Computed values

formula  case  method  remark  change in Griffith work of interfacial separation per solute atom (Rice-Wang, negative if embrittling), solute kept at the site where cleavage finds it [eV]
N at the Σ7 (321)/[-111] symmetric tilt GB in bcc Mo  solute concentration at the boundary of 1 atom/0.93 nm²  GGA-PBEsol  only its sign in r2SCAN was checked against measurements  -0.41
O at the Σ13 (320)[001] STGB in fcc Cu  solute concentration at the boundary of 1 atom/0.69 nm²  RPBE  only its sign in r2SCAN was checked against measurements  -0.64